Calculated properties

r²SCAN predicts that TaSiC2 in P3m1 has a lowest zone-center optical phonon frequency (negative if imaginary) of 154.0 cm⁻¹, a phonon-limited basal-plane resistivity at room temperature of 75.83 μΩ-cm, a ρc (phonon-limited, 300 K) of 77.83 μΩ-cm, an electron-phonon coupling constant λ of 0.960 and an electron MFP at room temperature of 2.246 nm.